DFT results

At the r²SCAN level, a neutral Ag vacancy in Ca4AuAgN2 (Pm) (32-atom cell) (remark: doubtful: the moment doesn't fit the electron count, so bands are partly filled on this k-mesh) shows a total spin magnetic moment of the cell of 0.769 μB and a max. atomic spin moment ms of 0.021 μB.
According to HSE, the (001) surface of Cs2S (Pnma) (15.4 Å film) has a surface energy of 0.14 J m⁻².
At the HSE06+D3(BJ) level, TiReMoS₃Se₃ (Cm, no. 8) shows a density of states within about 0.4 eV of the Fermi energy of 0.117 states/eV per atom.
At the r²SCAN level, NbVF6 (Fm-3m) (remark: not the ground state) shows a density of states within about 0.4 eV of the Fermi energy of 0.629 states/eV per atom, a spin polarisation in the vicinity of the Fermi level of -59.10 % and a max. atomic spin moment ms of 2.306 μB.
According to WC, 2H-CuAlO2 (P63/mmc) has a calculated width of the largest electronic gap close to EF of 1.942 eV and a calculated energy of the lowest unoccupied state relative to the highest occupied state of 1.942 eV.
At the v2-sregTM level, a nanosheet of FePd₂O₆ (P3̄1m, no. 162) (3 layers) shows a magnetization M of 0.22 Bohr magnetons per atom.
According to r2SCAN+SOC, the Ca_Mg defect (site 2 of 2) in Mg₃Zn₄O₇ (Imm2, no. 44) (1 in 6) (remark: doubtful: it includes the strain energy of another functional's geometry) has a substitution energy E_sub of -0.02 eV.
According to HSE12, Sc₂TiRu₃Si₃ (Amm2, no. 38) has a density of states within about 0.2 eV of the Fermi energy of 0.167 states/eV per atom.
According to PET-OMat-S (machine-learned potential), the v_Se[0] defect (next to 1 Mo and 2 Nb) in a sheet of NbMo₂Se₆ (27-atom cell, from the pure elements) has a defect formation enthalpy ΔHf of 2.76 eV.
At the LDA level, Ba₂CaUO₆(0 1 0) surface (P2₁/c, no. 14) (12.2 Å film) shows an ionisation energy of 4.98 eV.
At the r²SCAN level, Cu substituting for Fe in LiFePO4 (Cmcm) (1 in 4) shows an a-axis length of 5.584 Å, a lattice constant b of 8.190 Å, a cell parameter along the c axis of 6.108 Å, an average distance from the dopant site to its 6 nearest neighbors of 2.172 Å and a change in average atomic volume of -0.936 %.
At the r2SCAN+rVV10 level, Ca₂AsI(112̄0) surface (R3̄m, no. 166) (10.8 Å film) shows a calculated minimum direct energy gap of 1.536 eV.